Ir3Si (I4/mcm): theory against experiment

### Formation energy
| source | value | notes |
|---|---|---|
| r²SCAN | -0.396 eV/atom | calculated |
| BEEF-vdW | -0.372 eV/atom | calculated |
| the RPA on formation and cohesion (on r2SCAN's orbitals) | -0.353 eV/atom | calculated |
| PBEsol | -0.408 eV/atom | calculated |
| rSCAN | -0.39 eV/atom | calculated |
| SevenNet-l3i5 (machine-learned potential) | -0.351 eV/atom | calculated |
| WC | -0.378 eV/atom | calculated |
| HSE06 | -0.511 eV/atom | calculated |
| PET-MAD-S 1.6 (machine-learned potential) | -0.397 eV/atom | calculated |
| PET-OMAD-S (machine-learned potential) | -0.406 eV/atom | calculated |
| MS1 | -0.331 eV/atom | calculated |
| vdW-DF3-opt2 | -0.358 eV/atom | calculated |
| lab | -36.7 kcal/mol, or -0.398 eV/atom | formation enthalpy, 298 K |

### Lattice constant a
| source | value | notes |
|---|---|---|
| r²SCAN | 5.244 Å | calculated |
| PBEsol | 5.221 Å | calculated |
| lab | 5.222 Å | SeTl type |
| lab | 5.22 Å | U3Si type |

### Density
| source | value | notes |
|---|---|---|
| PBEsol | 18.48 g/cm³ | calculated |
| r²SCAN | 18.31 g/cm³ | calculated |
| BEEF-vdW | 17.84 g/cm³ | calculated |
| lab | 18.511 g/cm³ | X-ray |
| lab | 18.52 g/cm³ | SeTl type |

### Lattice constant c
| source | value | notes |
|---|---|---|
| r²SCAN | 7.98 Å | calculated |
| PBEsol | 7.973 Å | calculated |
| lab | 7.954 Å | U3Si type |
| lab | 7.934 Å | SeTl type |
| lab | 7.95 Å | U3Si type |